Calculated properties

Within DFT-PBEsol, Sb substituting for Te in CuHg2GaTe4 in I-42m (1 in 16) is found to have a substitution energy of 0.68 eV.
Substitutional aluminum on the germanium site (Al_Ge) (4-fold site) in Sr2ScIr4Ge3 in P-4m2, No. 115 (1-in-12 replacement) was studied in DFT-r2SCAN, where its substitution energy equals -0.44 eV.
As substituting for N (site 3 of 7) in Y2Sc3In2N7 in R3m (1 in 21) was studied in optB86b-vdW (remark: doubtful: it includes the strain energy of another functional's geometry), where its substitution energy equals 3.70 eV.
Within DFT-PBEsol, Bi substituting for Ti (8-fold site) in Ti5Sn3 in P63/mcm (1 in 20) is found to have a substitution energy of 3.14 eV.